Within r2SCAN+rVV10, an SnS-type monolayer of Si2STe (Si and S above, Si and Te below) (uniform polarization reversal at fixed lattice, s is the path length over all atoms) (remark: not checked against measurements; the gap closes away from the polar form, so it's sensitive to the k-mesh) is found to have an E(s = 2.81 Å) − E_initial of 335.1 meV per 4-atom cell, an E(s = 3.22 Å) − E_initial of 348.0 meV per 4-atom cell, an E(s = 3.56 Å) − E_initial of 315.2 meV per 4-atom cell, an E(s = 3.92 Å) − E_initial of 420.1 meV per 4-atom cell, an E(s = 4.31 Å) − E_initial of 540.7 meV per 4-atom cell and an E(s = 4.85 Å) − E_initial of 206.6 meV per 4-atom cell.